Computed values

compound; space group; case; functional; result
Na2TaNbO6; C2; -; HSE06@PBE; calculated band-gap energy 5.9 eV
Mn2HgTe3; I-4m2, tetragonal; spins antiparallel between neighbouring (110) planes; GGA-PBEsol; "crystallographic density D_x 6.260 g/cm3; mean nearest-neighbour (NN) spacing 2.684 angstrom"